Calculated properties

## As2Se3 in the amorphous state, reaction Se-Se + HF → Se-F + H-Se of one molecule with one Se-Se bond, at one 2.33 Å bond picked as typical, with the attacked Se bonded to 1 Se and 1 As, and the leaving Se to 1 Se and 1 As at an angle of 103° to the bond
r2SCAN on r2SCAN+rVV10 geometries results
remark: barely checked against measurements; a learned potential made the glass; probably about 0.2 eV too low, to judge by coupled cluster on molecules; the highest of 2 saddles
transition-state energy (relative to the free gas and the empty glass): 1.98 eV
activation barrier (from the molecule's lowest state beside the bond): 2.35 eV

## the reaction Co(acac)2* → Co(acac)* + acac* on Co/Si-terminated CoSi(100) precovered with 3.8 I per nm², 1.56 nm² cell, acac: acetylacetonate
r2SCAN+rVV10//rev-vdW-DF2 results
remark: the same calculation in rev-vdW-DF2 missed its lab check on clean surfaces' barriers; the energy of spin polarization is rev-vdW-DF2's; a pose with a barely broken bond is lower; an adsorbed state may be short-lived; the surface itself rearranges; the search may have missed a lower arrangement of the layer; a lower path may have been missed; only an estimate, as no saddle converged; the slab's lower magnetic state isn't used; may be off by tenths of an eV, from the treatment of spin; may be bound too weakly, as this method favours another spin
activation barrier from the adsorbed reactant: 0.70 eV

## zinc-blende aluminum arsenide (F-43m), Zn_Al defect, in its lowest form at each charge
DD-r2SCAN results
remark: not checked against measurements
relaxation volume (charge -1, Fermi level at the valence band top): 0.5 Å³
relaxation volume (charge -1, Fermi level at the conduction band bottom): 3.4 Å³
slope of the formation energy with tensile biaxial strain in the (001) plane (charge -1, Fermi level at the valence band top): -2 meV/%
slope of the formation energy with tensile strain under uniaxial stress along [110] (charge -1, Fermi level at the valence band top): -1 meV/%

## hafnium oxide (Pca21), H_i–Sc_Hf complex, charge 0, C1 symmetry, atom: the defect's H, with 1 O, 1 Sc and 1 Hf as neighbours
r2SCAN meta-GGA results
single-atom (Einstein) wavenumber (stiffest axis, with all other atoms held): 3520 cm-1
single-atom (Einstein) wavenumber (middle axis, with all other atoms held): 864 cm-1
single-atom (Einstein) wavenumber (softest axis, with all other atoms held): 751 cm-1

## low-density a-InGaZnO4 (ρ = 5.24 g/cm³), Ga atom (bonded to 4 O; 3.77 Å from the defect) at an O vacancy with one H 2.1 Å away (charge -1; as H on metal; the missing O was bonded to 2 Ga and 1 Zn; the metals nearest to the vacant site are Ga at 1.4 Å, Ga at 1.4 Å, Zn at 1.9 Å, Ga at 3.8 Å and In at 3.8 Å)
HSE06 on r2SCAN geometries results
remark: such values missed their lab check; a learned potential made the glass; metals trap two of the electrons, and in HSE06 such forms are almost never as stable as charge +1
quadrupole coupling C_Q of ⁷¹Ga: -15.8 MHz

## α-alumina, Re_Al defect, charge -2, atom: O with 3 Al at 1.77 to 1.90 Å and 1 Re at 2.16 Å, 2.2 Å from the defect
r2SCAN ΔSCF results
remark: such values missed their lab check
core-level O 1s binding-energy shift (relative to the perfect crystal): -1.62 eV
initial-state part of the O 1s shift (relative to the perfect crystal): -1.44 eV
final-state (screening) part of the O 1s shift (relative to the perfect crystal): -0.18 eV

## zirconium nitride (Fm-3m), under a constant hydrostatic pressure of 8 GPa, in tension along [100], other stresses relaxed, stress and strain counted from the hydrostatic state
r2SCAN meta-GGA results
stiffness of the softest long-wavelength acoustic wave (at 7.5% tensile strain): 96.3 GPa

## MgO (Fm-3m), Os on Mg's site, charge +2, spin 1, about D4h symmetry, nucleus: Mg with 6 O at 2.04 to 2.17 Å, 3.04 Å from the atom with the most spin, mean of 8 alike
PBEsol on HSE06 geometries results
quadrupole coupling eQVzz/h of ²⁵Mg: -2.43 MHz
net spin on the atom (in its Voronoi cell): 0.005 electrons

## ZnTe (F-43m), Sn on Te's site, charge -2, no free-carrier scattering, 1e20 defects/cm³
PBEsol (partly with r2SCAN force constants) + T-matrix and Boltzmann transport results
remark: the same calculation in r2SCAN missed its lab check on dopants that give free carriers; the change in the bonds probably reaches beyond the atoms calculated
mean phonon-defect scattering rate from the mass change alone (0.5 THz): 0.00048 ns⁻¹
mean phonon-defect scattering rate from the mass change alone (1 THz): 0.013 ns⁻¹
mean phonon-defect scattering rate from the mass change alone (1.5 THz): 0.16 ns⁻¹
mean phonon-defect scattering rate from the mass change alone (2 THz): 0.16 ns⁻¹

## α-cristobalite SiO2(101) with a single-silanol density of 4.9 nm⁻², reaction O-Ta(NMe2)4* + N2H4 → O-Ta(NMe2)3(NHNH2)* + HNMe2 (co-reactant's ligand exchange; following O-H* + Ta(NMe2)5 → O-Ta(NMe2)4* + HNMe2; the grafted Ta is bonded to one O of the surface), 1.63 nm² cell
HSE06-D3(BJ)//r2SCAN+rVV10 results
calculated gap of the thin slab with its surface states (before the step): 4.72 eV
highest occupied level of the slab (before the step, relative to vacuum): -5.68 eV
lowest unoccupied level of the slab (before the step, relative to vacuum): -0.96 eV
calculated gap of the thin slab with its surface states (after the step, with any gaseous product gone): 4.79 eV
highest occupied level of the slab (after the step, with any gaseous product gone, relative to vacuum): -5.84 eV
lowest unoccupied level of the slab (after the step, with any gaseous product gone, relative to vacuum): -1.05 eV

## the aqueous cleavage of the Si-N bond of Si(NH2)2F-NH2 (a cluster model of silicon nitride) by water (helped by H3PO4), 3 further explicit waters, etchant at 1 mol/L, an alternative to the lowest path found, associative path
ωB97M-V/SMD//B3LYP-D4 results
remark: this method missed its lab check; ωB97M-V's Si-N barriers are far below those from measured etch rates
Gibbs energy barrier at 25 °C (largest rise from the reactants or any minimum reached first): 53.2 kJ/mol

## w-aluminum nitride, Ta_Al defect, net spin 2 μB at charge 0 and 3 μB at charge -1
DD-r2SCAN results
transition level above valence band (0/-1): 5.68 eV
transition level below conduction band (0/-1): 0.97 eV

## 4H-silicon carbide, C_i–Mg_Si complex, on the quasi-cubic site of Si, net spin 0 μB at charge 0 and 1 μB at charge -1
r2SCAN meta-GGA results
remark: this method missed its lab check
transition level above valence band (0/-1): 1.52 eV
transition level below conduction band (0/-1): 1.09 eV

## adsorbate-free Mo(110), surface Mo atom (bonded to 10 Mo, and to 2 C and Mg of the adsorbate; 0.1 Å above the adsorbate-free surface's top heavy atom; one of 2 alike) beside intact adsorbed MgCp2, coverage 0.89 per nm²
r2SCAN ΔSCF on r2SCAN+rVV10 geometries results
remark: its lab check passed, but had no case like this; partly dissociated, with a bond stretched by over 18%
core-level Mo 3d5/2 binding energy (from the Fermi level, calibrated to one measured line): 227.81 eV
core-level Mo 3d5/2 binding-energy shift (relative to the substrate's own line): -0.09 eV
initial-state part of the Mo 3d5/2 shift (relative to the substrate's own line): 0.01 eV
final-state (screening) part of the Mo 3d5/2 shift (relative to the substrate's own line): -0.10 eV

## the gas-phase protolysis Ru(acac)2(CO)2 + HI → Ru(acac)I(CO)2 + Hacac, Hacac: acetylacetone (enol), acac: acetylacetonate
transition-state theory with Eckart tunneling on PW6B95-D3(BJ)//ωB97X-D3(BJ) (ωB97X-V for some structures) results
remark: the same calculation in ωB97M-V missed its lab check on rates
log10 of the rate constant in cm³ molecule⁻¹ s⁻¹ (100 °C, high-pressure limit): -20.7
log10 of the rate constant in cm³ molecule⁻¹ s⁻¹ (200 °C, high-pressure limit): -19.2
log10 of the rate constant in cm³ molecule⁻¹ s⁻¹ (300 °C, high-pressure limit): -18.2
log10 of the rate constant in cm³ molecule⁻¹ s⁻¹ (400 °C, high-pressure limit): -17.4

## MoBr adsorbed on Si-terminated hexagonal MoSi2(10-11)
RPBE//rev-vdW-DF2 results
remark: the same calculation in rev-vdW-DF2 missed its lab check
formation energy (against Mo(s), HBr(g) and H2(g)): -0.99 eV